DFT results

compound & space group & method & long-wavelength birefringence in the independent-particle approximation with HSE06 bands & independent-particle refractive index n(λ → ∞) from the HSE06 band structure \\
\hline
tetragonal ordered Al$_{2}$Ge$_{0.5}$Si$_{0.5}$Te & I$\bar{4}$, #82 & HSE06 with independent particles, at long wavelengths & 0.017 & 3.02 \\
Cs2CrH5 & P4/mmm & HSE06 with independent particles, at long wavelengths & 0.012 & 1.71 \\
rhombohedral GdCuO$_{2}$ & R$\bar{3}$m, #166 & HSE06 with independent particles, at long wavelengths & 0.104 & 2.00 \\
trigonal NaLiMnTe$_{2}$ & P3m1, #156 & HSE06 with independent particles, at long wavelengths & 0.035 & 2.33 \\